Within derived from a calculation of effective masses (r²SCAN on HSE06's structure, without spin-orbit coupling), tetragonal K3TlF4 [I4/mmm] is found to have a heavier-to-lighter carrier mean effective mass ratio (r2SCAN) of 1.14.

rhombohedral lutetium(III) chloride [R-3] was studied in derived from a calculation of effective masses (r²SCAN on HSE06+D3's structure, without spin-orbit coupling), where its heavier-to-lighter carrier mean effective mass ratio (r2SCAN) equals 1.15.